- am-InGaZnO4, Ga atom (bonded to 4 O; 2.56 Å from the defect) at interstitial H (charge -1; as H on metal; nearest metals Zn at 1.6 Å, Zn at 1.8 Å, Ga at 2.6 Å, Zn at 2.7 Å and In at 3.2 Å): LAK on r2SCAN geometries (remark: such values missed their lab check; a learned potential made the glass; usually not the lowest form at this charge) quadrupole coupling C_Q of ⁷¹Ga 12.3 MHz